Calculated properties

Task: estimate the TASK on r2SCAN geometries result for GaAs (F-43m) at a substitutional Be doping level of 8.1×10²⁰ cm⁻³ (Ga-site dopant fraction x = 3.7%) (neutral dopants on a regular lattice, r2SCAN cell of the dopant-free crystal, SOC off) (remark: not checked against measurements).
Answer: Fermi level below the valence band edge (undoped host with as many holes in rigid bands) 0.263 eV and density of states at the Fermi level (undoped host with as many holes in rigid bands) 4.9e+21 per eV per cm³

Q: What does RPBE-D3//r2SCAN+rVV10 give for HfBr4 adsorbed on hydroxylated monoclinic HfO2(-111), with 2.3 terminal OH and 2.3 bridging OH per nm² (coverage 0.76 per nm², intact) (remark: not checked against measurements; at best metastable, as a reacted form is lower in r2SCAN+rVV10; a bond of the surface opens)?
A: The adsorption energy (negative if bound) is -2.10 eV.

Task: estimate the optB88-vdW//r2SCAN+rVV10 result for tetrakis(dimethylamido)zirconium adsorbed on Co (0001), bare (0.84 nm² supercell) (remark: not checked against measurements; crowded by its periodic images).
Answer: molecular adsorption energy (negative if bound) -2.58 eV

Q: What does HSE06 on r2SCAN geometries give for an H atom (of a hydroxyl; nearest O at 0.979 and 1.69 Å; its O has Zn at 1.91 Å (which has 4 O), Zn at 2.00 Å (3 O)) at interstitial H (charge -1; as a hydroxyl; nearest metals Zn at 2.5 Å, Zn at 2.6 Å, In at 2.6 Å, In at 2.8 Å and Ga at 2.8 Å) in amorphous mixed oxide of indium, gallium and zinc in the atomic proportions 2:1:1 (remark: such values missed their lab check, which had only other elements; a learned potential made the glass; metals trap two of the electrons, and in HSE06 such forms are almost never as stable as charge +1; includes a lasting rearrangement of the glass)?
A: The quadrupole coupling C_Q of ²H is 0.239 MHz and the field-gradient asymmetry η is 0.08.

Q: What does scalar-relativistic PBE0 give for a neutral N atom interacting with a neutral Ca atom in vacuum (lowest electronic state found, classical scattering, repulsive part of the potential, vs. center-of-mass energy) (remark: not checked against measurements; the basis may hold a barely bound electron too tightly)?
A: The momentum-transfer cross section (at 300 eV) is 1.17 Å², the momentum-transfer cross section (at 1000 eV) is 0.511 Å² and the momentum-transfer cross section (at 3000 eV) is 0.202 Å².

Q: What does DFT (r2SCAN) give for a Zn atom (with a share of the trapped electrons; neighbours O at 1.98, 2.02 and 2.10 Å; nearest metal Ga at 2.47 Å; 1.61 Å from the defect) at an O vacancy holding one H (charge -1; as H on metal; the missing O was bonded to 1 Ga and 3 Zn; nearest metals Ga at 1.6 Å, Zn at 1.6 Å, Ga at 2.0 Å, Ga at 3.2 Å and Ga at 3.3 Å) in amorphous mixed oxide of indium, gallium and zinc in the atomic proportions 1:3:2 (remark: not checked against measurements; a learned potential made the glass; it may ionize in a larger cell; metals trap two of the electrons, and in HSE06 such forms are almost never as stable as charge +1; without the cell's charged background, about 0.2 eV higher per unit of positive charge; with the core hole its sign may differ)?
A: The initial-state Zn 1s binding-energy shift (relative to its element's mean in the defect-free film) is 0.20 eV and the initial-state Zn 1s binding-energy shift (relative to the same atom without the defect) is 0.72 eV.

Q: What does HISS give for V_O near the a-Al2O3/a-InGaZnO4 interface (6.6 Å from interface 2 in a-InGaZnO4, coordinated by 2 Ga, 1 In and 1 Zn) (remark: one site in one model; a metastable level in HSE06; the glass itself may hold the carrier; includes a wider rearrangement of the stack; not converged with the cell's size; a lower structure may be missing; the same calculation in HSE06 missed its lab check)?
A: The transition level above valence band of amorphous InGaZnO4 (+2/+1) is 3.18 eV.

Task: estimate the r2SCAN with HSE06 band edges + a polaron self-interaction correction result for W on Sr's site in cubic SrTiO3 (space group Pm-3m) (remark: a charge may not be stable).
Answer: zero phonon line (hole capture at charge +3) 2.58 eV, relaxation energy (hole capture at charge +3) 0.92 eV, mean phonon energy (hole capture at charge +3) 68 meV, lower bound on the Huang Rhys factor (hole capture at charge +3) 13.5, classical barrier to nonradiative capture (hole capture at charge +3) 0.74 eV and emission width at 300 K (hole capture at charge +3) 0.64 eV

Q: What does r2SCAN+rVV10 give for the reaction SiH4 → SiH3* + H* on amorphous Al2O3 with 7.2 OH per 100 Å² of surface (1.11 nm² supercell) (remark: one patch of a glass that a learned potential made; the slab has a lower form)?
A: The Si-O distance at the transition state (a bond that the reaction forms) is 1.82 Å, the H-Al distance at the transition state (a bond that the reaction forms) is 1.72 Å, the Si-H distance at the transition state (a bond that the reaction breaks) is 1.77 Å and the lower bound on the transition state's imaginary frequency is 90 cm-1.

Task: estimate the r2SCAN+rVV10//rev-vdW-DF2 result for Ta(CH3)2* → Ta(CH2)(CH3)* + H* on the Si-terminated TaSi2(10-12) surface (remark: the same calculation in rev-vdW-DF2 missed its lab check; the barrier may be too low, as DFT didn't follow the whole path).
Answer: activation barrier from the adsorbed reactant 0.87 eV

Q: What does optB88-vdW//r2SCAN+rVV10 give for the reaction triazole → C2H2N3* + H* (by N-H scission, opening one of the surface's Si-O bonds; triazole = 1,2,4-triazole) on methyl-terminated amorphous SiO2 with residual OH (2.8 Si-CH3 and 1.4 OH per nm²), a model of SiOCH (1.45 nm² supercell) (remark: not checked against measurements; one patch of a glass that a learned potential made; the slab may have a lower form)?
A: The reaction energy (from the separated reactants to the adsorbed products) is 0.34 eV.

Q: What does ωB97M-V//ωB97X-D3(BJ) give for the gas-phase dissociation SnCl3(SMe)⁻ → SnCl3 + SMe⁻ (remark: not checked against measurements)?
A: The dissociation energy at 0 K is 3.05 eV.

Task: estimate the r2SCAN + SOC + Boltzmann transport with a constant mean free path result for Cd2PtBa (space group Cmcm, orthorhombic) (after r2SCAN structural relaxation, unit cell with a < c < b) (remark: the same calculation in r2SCAN missed its lab check; so anisotropic that a polycrystal's value can lie far from the mean).
Answer: apparent carrier density from the size of the mean Hall coefficient at 295 K 3.93 ×10²² cm⁻³ and Hall mobility at 295 K per nm of mean free path 0.772 cm²/(V s)

Task: estimate the rev-vdW-DF2 result for cyclo[CH(O)CHCH2CHCHCH]* → cyclo[CH(O)CHCHCHCHCH]* + H* on Ir(111) (remark: not checked against measurements).
Answer: reaction energy (each species adsorbed separately) -0.29 eV

Task: estimate the RPBE//r2SCAN+rVV10 result for the reaction 1/2 Cl2(g) → Cl(surface) on TiN(111), with a full layer of O in the places of the next N, after adsorbing 19.4 Cl per nm² (0.93 nm² surface cell) (remark: not checked against measurements; a rebuilt layer, which a real surface needn't reach).
Answer: mean reaction energy (from zero up to this coverage) -0.88 eV and mean reaction energy (from 12.9 per nm² up to this coverage) -0.46 eV

Task: estimate the HSE06 on r2SCAN geometries result for an O atom (bonded to 1 In, 1 Ga and 1 Zn; 3.74 Å from the defect) at an O vacancy (charge +2; the missing O was bonded to 1 In, 1 Ga and 1 Zn; nearest metals Zn at 1.7 Å, In at 2.3 Å, Ga at 2.3 Å, Ga at 3.3 Å and Zn at 3.5 Å) in amorphous InGaZnO4 of low density (4.75 g/cm³) (remark: such values missed their lab check; a learned potential made the glass).
Answer: quadrupole coupling C_Q of ¹⁷O 4.80 MHz